| Formula | Symmetry | System | Theory | Remark | ⁹¹Zr anisotropic hyperfine coupling constant b (A∥ = a + 2b) [MHz] |
|---|---|---|---|---|---|
| m-ZrO$_{2}$ | - | complex of a Ca-on-Zr substitution and a N-on-O substitution, charge +2, spin 1/2, on the O site with 3 Zr at a mean 2.09 Å, about C1 symmetry, nucleus: Zr with 7 O at 2.04 to 2.49 Å, 3.41 Å from the atom with the most spin | DD-PBE0 on HSE06 geometries | the isotropic part lacks core polarization | -1.52 |
| ordered Hf$_{0.5}$Zr$_{0.5}$O$_{2}$ | #7 | complex of an Al-on-Hf substitution and a Ga-on-Hf substitution, polar orthorhombic phase, Hf and Zr in alternate (001) planes, charge -1, spin 1/2, about C1 symmetry, nucleus: Zr with 7 O at 2.05 to 2.34 Å, 3.5 Å from the atom with the most spin | HSE | this charge is never the stable one; the isotropic part lacks core polarization | -0.34 |